First-principles data

Ga4GeSb2Te in I-4, #82 | r²SCAN | bulk modulus: 53 GPa